Simulation summary

Compound & Symmetry & Theory & Result \\
\hline
CsRbBe$_2$O$_3$ & C2/m & r²SCAN+rVV10 & heat of formation -2.29 eV atom⁻¹ \\
NaAu$_3$Se$_2$ & C2/m & r2SCAN meta-GGA & volume 25.4 Å3/atom \\
Nb$_4$NiSi & P4/mcc & DFT (PBE) & net spin moment 0.00 Bohr magnetons per atom \\
LiMo$_2$S$_4$F & P-3m1 & r²SCAN+rVV10 & bulk elastic modulus 55 GPa \\